Calculated properties

| formula | space group | functional | cell parameter a [Å] | c-axis lattice parameter [Å] | ρ [g/cm^3] | ⟨dNN⟩ [Å] | min. internuclear distance [Å] | measured |
|---|---|---|---|---|---|---|---|---|
| Se1 Si1 Zr1 | P4/nmm, #129 | PBEsol | 3.603 | 8.285 | 6.122 | 2.674 | 2.548 | a = 3.63 Å (tetragonal), density 5.98 g/cm³ (tetragonal, X-ray density) |